First-principles data

We ran HSE06 on NaIrSe2 (sodium iridium selenide) (No. 166) and found that its calculated lowest direct bandgap is 1.928 eV and its hole conductivity effective mass (directional harmonic mean) is 1.091 m0.

When barium aluminum niobate (Ba2AlNbO6) (No. 225) (uniaxially strained by -2.4% along [111]) is calculated with HSE06, the calculated lowest direct bandgap is 4.383 eV.

When GeSi5C6 (No. 25) (lattice fixed to that of SnSi5C6) is calculated with HSE06, the calculated lowest direct bandgap is 2.232 eV.

When CdZn4S3Se2 (No. 160) (lattice fixed to that of MgZn4S3Se2) is calculated with DSH, the calculated lowest direct bandgap is 2.909 eV.

We ran HSE06 on Ga7As6N (I-4m2) and found that its calculated lowest direct bandgap is 0.924 eV.

We ran TASK on Sn2Ge2Se3Te (No. 6) (uniaxial strain ∥ [010]: +4.5%, transverse dimensions constant) and found that its calculated lowest direct bandgap is 1.269 eV.

We ran WC+SOC on low-temperature orthorhombic sodium cyanide (No. 59) and found that its calculated lowest direct bandgap is 5.273 eV.

We ran B3PW91 on Al2B4N5As (No. 146) and found that its calculated lowest direct bandgap is 4.979 eV.